Computed values

* the reaction Mo(C6H6)2* → Mo(C6H6)* + C6H6* on Mo(321): RPBE//rev-vdW-DF2 (remark: this method puts whole depositions too far uphill) reaction energy (each species adsorbed separately) -1.19 eV
* elementary step HCOOH* + * → CHOH* + O* on Ru(0001): r2SCAN+rVV10//rev-vdW-DF2 (remark: not checked against measurements) reaction energy (each species adsorbed separately) -0.76 eV